DFT results

Compound	Symmetry	Case	Theory	Remark	Result
ordered Sn0.25Si0.75O2	Cmmm	Ag substitutional on Si (Ag_Si) (site 2 of 2), site fraction 1/6	r2SCAN meta-GGA	doubtful	total magnetization of the cell 0.500 μ_B; maximum spin magnetic moment on a single atom 0.165 μ_B
ordered NaTa0.5Nb0.5O3	R3	neutral Na vacancy (V_Na) (site 2 of 2), 40-atom cell, chemical potentials of the pure elements	r2SCAN meta-GGA	doubtful: it includes the strain energy of another functional's geometry	defect formation energy 4.91 eV